| Formula | Space group | Case | Theory | Result |
|---|---|---|---|---|
| Ho2 Nb3 Si4 | P2₁/c | (302̄) surface plane | DFT-r2SCAN | work function φ 3.8 eV |
| Ca1 Ge1 Se2 | R3̄m | - | r2SCAN+rVV10 | smallest principal effective mass of holes 0.50 m0; hole effective mass in the heaviest direction 0.52 m0; energy separation between the VBM and the opposite-spin valence band edge 0.00 eV; energy separation to the next band at the valence band maximum 1.13 eV |
| Co1 S8 Ti4 | C2/m | - | DFT-r2SCAN | V/N 18 A^3/atom |
| SnGeO4 | Cmmm | - | DFT-HSE06 | HSE06 Fermi surface complexity factor for electrons 1; HSE06 conduction-band effective mass in the light-mass direction 0.21 m0; HSE06 electron effective mass along the heaviest direction 0.29 m0; assured electron complexity factor (HSE06) 1; assured HSE06 electron DOS effective mass 0.24 m0; minimum direct CB1–CB2 splitting near the CBM (HSE06, up to 5 eV) 4.57 eV |